{"compound": "CaPtP", "space_group": "No. 194", "method": "PET-OMAD-S (machine-learned potential)", "compression modulus [GPa]": 95}
{"compound": "Mg2NiO3", "space_group": "No. 71", "method": "MACE-MPA-0 (machine-learned potential)", "compression modulus [GPa]": 157}
{"compound": "Pd3InC", "space_group": "No. 221", "method": "SevenNet-l3i5 (machine-learned potential)", "compression modulus [GPa]": 163}
{"compound": "CdBe5S5Se", "space_group": "No. 156", "method": "DFT-PBEsol", "compression modulus [GPa]": 84}
{"compound": "Lu3AuO6", "space_group": "P-1", "method": "DFT-PBEsol", "compression modulus [GPa]": 164}
{"compound": "MoPtO4", "space_group": "No. 109", "method": "DFT-PBEsol", "compression modulus [GPa]": 225}
{"compound": "Sc2Ru2Al", "space_group": "No. 71", "method": "DFT-PBEsol", "compression modulus [GPa]": 134}
{"compound": "ZnHfO3", "space_group": "R3c", "method": "DFT-PBEsol", "compression modulus [GPa]": 180}